clean (001)-oriented monoclinic HfO2 surface, F atom (in C4F4; bonded to C; F-C 1.30 Å) of reacted hexafluorobutadiene (split into C4F4 (on Hf and O) and 2 × F (on Hf)), adsorption density 0.95 nm⁻² by PBEsol ΔSCF on r2SCAN+rVV10 geometries (remark: its lab check passed, but had no case like this; the surface is metastable, as it has a lower form; other products may be lower) → BE(F 1s) relative to E_vac of the surface prior to adsorption (single-line experimental calibration) 693.94 eV
hydroxylated monoclinic ZrO2 (-111) facet with 4.5 μ-OH groups per nm², F atom (bonded to Hf, and to Zr of the surface; one of 2 alike) of intact adsorbed HfF4, adsorption density 0.75 nm⁻² by r2SCAN ΔSCF on r2SCAN+rVV10 geometries (remark: its lab check passed, but had no case like this; a bond of the surface opens) → BE(F 1s) relative to E_vac of the surface prior to adsorption (single-line experimental calibration) 690.18 eV
AlN(0001) with a 3:4 ratio of adsorbed F to top-layer Al, surface F atom (bonded to Al; 0.3 Å below the adsorbate-free surface's top heavy atom) beside intact adsorbed CO, adsorption density 1.00 nm⁻² by HSE06 ΔSCF on r2SCAN+rVV10 geometries (remark: its lab check passed, but had no case like this; the slab has an unscreened polarization field; the slab's own field lowers the top's lines by roughly 0.55 eV against the substrate's; a bond of the surface opens) → BE(F 1s) relative to E_vac of the surface prior to adsorption (single-line experimental calibration) 691.05 eV